First-principles data

crystal, symmetry, system, functional, remark, result
NiPd₄La₂Sb₃, P4̄m2, "neutral Pd vacancy defect (VPd) (site 2 of 3), 30-atom cell", optB88-vdW, -, density of states within about 0.4 eV of the Fermi energy 0.858 states/eV per atom
MgY3Ag4, P4/mmm, -, HSE12, -, density of states within about 0.4 eV of the Fermi energy 0.553 states/eV per atom
BiLa₃Se₂ (101̄0) surface, P3̄m1, 11.4 Å film, HSE06, doubtful: it includes the strain energy of another functional's geometry, surface energy per unit area 0.9 J/m2
Li₂H₄O₂BrI, Pmm2, "neutral I-on-Br antisite defect (IBr), 40-atom cell, from the pure elements", LAK, doubtful: it includes the strain energy of another functional's geometry, defect formation enthalpy ΔHf 0.7 eV